{"formula": "thermal ALD of RhSi on Si-terminated MnP-type RhSi(011) (axes b < a < c) from Rh(Me-amd)(CO)2, then SiH4, then H2", "case": "doses: 10 Pa for 2 s then 100 Pa for 10 s then 100 Pa for 10 s, with 5 s purges, Me-amd: N,N'-dimethylacetamidinate", "xc": "a mean-field microkinetic model on rev-vdW-DF2 (worse than guessing on published processes)", "remark": "this model missed its lab check; growth from the precursor alone may be false; the precursor already loosens a ligand as it lands; the model has no sink for the precursor's carbon, so any that stays limits growth; no growth of RhSi, with solid Si3N4 favoured; that may be false, as this functional puts deposition too far uphill; not yet steady", "net growth per cycle of rhodium at a deposition temperature of 100 °C [atoms/nm²]": 0.0063, "net growth per cycle of silicon at a deposition temperature of 100 °C [atoms/nm²]": 0.0083}
{"formula": "plasma-free ALD of Rh metal on Rh(111) by successive pulses of Rh(CH2CHCH2)(CO)2, NH3 and H2", "case": "doses: 10 Pa for 2 s then 100 Pa for 10 s then 100 Pa for 10 s, with 5 s purges", "xc": "a mean-field microkinetic model on optB88-vdW//rev-vdW-DF2 (worse than guessing on published processes)", "remark": "this model missed its lab check; the model has no sink for the precursor's carbon, so any that stays limits growth; self-limited growth", "net growth per cycle of rhodium at a deposition temperature of 100 °C [atoms/nm²]": 0.94, "net growth per cycle of rhodium at a deposition temperature of 200 °C [atoms/nm²]": 4.2}